Computed values

Ru6CuP4 (P-6m2) by r²SCAN -> EFG V_zz (Cu) 1.78 ×10²¹ V/m², EFG asymmetry parameter η at the Cu site 0.00, magnitude of e²qQ/h at the Cu site 9.45 MHz, highest-frequency Cu NQR line 4.72 MHz